DFT results

glassy (Si₀.₈Ti₀.₂)O₂; r2SCAN+rVV10 (remark: a learned potential made the glass; the cells have voids); phonon heat capacity Cv(500 K) in the harmonic approximation: 0.930 kJ/(kg K); phonon heat capacity Cv(600 K) in the harmonic approximation: 0.988 kJ/(kg K)
glassy aluminum hafnium oxide (Al₀.₆₈Hf₀.₃₂O₁.₆₆); r2SCAN+rVV10 (remark: a learned potential made the glass); phonon heat capacity Cv(500 K) in the harmonic approximation: 0.556 kJ/(kg K); phonon heat capacity Cv(600 K) in the harmonic approximation: 0.582 kJ/(kg K)